Computed values

| compound | space group | case | functional | remark | total spin moment per cell [Bohr magnetons] | maximum site-projected spin moment [Bohr magnetons] |
|---|---|---|---|---|---|---|
| BiSeO | I4/mmm | N substituting for O, 1 in 10 | BLYP | doubtful: the moment doesn't fit the electron count, so bands are partly filled on this k-mesh | 0.776 | 0.103 |